monoclinic CdPb4SSe2Te2 (space group Cm) by r²SCAN+rVV10 (remark: doubtful: it includes the strain energy of another functional's geometry) → mixing energy relative to Pb4CdSe3Te2 and Pb4CdS3Te2 in the R-3m structure 1.681 meV per atom
Pb4CdSeS2Te2 (space group C2/m) by r²SCAN+rVV10 (remark: doubtful: it includes the strain energy of another functional's geometry) → mixing energy relative to Pb4CdSe3Te2 and Pb4CdS3Te2 in the R-3m structure 1.031 meV per atom